Crystal, System, Method, Remark, Result
CH3OH(ads) → CH3(ads) + OH(ads) on Mo(110) at an acac precoverage of 2.3 nm⁻², "1.75 nm² cell, acac: acetylacetonate", harmonic transition-state theory on optB88-vdW//rev-vdW-DF2, "the same calculation in rev-vdW-DF2 missed its lab check on clean surfaces' barriers; the layer has a lower arrangement that the search missed; the barrier may be too low, as DFT didn't follow the whole path", "log10 of the forward rate constant in s⁻¹ at 200 °C 3.2; log10 of the forward rate constant in s⁻¹ at 300 °C 5.2; log10 of the forward rate constant in s⁻¹ at 400 °C 6.6; log10 of the reactive sticking coefficient at 300 °C, neglecting site blocking by the layer -5.1"
reaction Rh(MeCp)(chd)* + O* → Rh(MeCp)* + cyclo[CH(O)CHCH2CH2CHCH]* on Rh(100), "chd: 1,3-cyclohexadiene", harmonic transition-state theory on r²SCAN+rVV10//rev-vdW-DF2, "the same calculation in rev-vdW-DF2 missed its lab check on barriers; an adsorbed state has a lower form, perhaps behind a barrier; the path may rise further; only an estimate, as no saddle converged", "common logarithm of the rate constant of the forward reaction in s⁻¹ per site, at 200 °C and unit coverages 5.1; common logarithm of the rate constant of the forward reaction in s⁻¹ per site, at 300 °C and unit coverages 6.2; common logarithm of the rate constant of the forward reaction in s⁻¹ per site, at 400 °C and unit coverages 7.0"